{"formula": "hexagonal antiperovskite Ba3SbN", "sg": "P63/mmc", "xc": "r2SCAN+rVV10", "root-mean-square displacement of barium along the c axis at 298 K [Å]": 0.153, "Ba RMS displacement ⊥ c at 298 K [Å]": 0.122, "root-mean-square displacement of antimony along the c axis at 298 K [Å]": 0.137, "Sb RMS displacement ⊥ c at 298 K [Å]": 0.114, "root-mean-square displacement of nitrogen along the c axis at 298 K [Å]": 0.110, "N RMS displacement ⊥ c at 298 K [Å]": 0.119}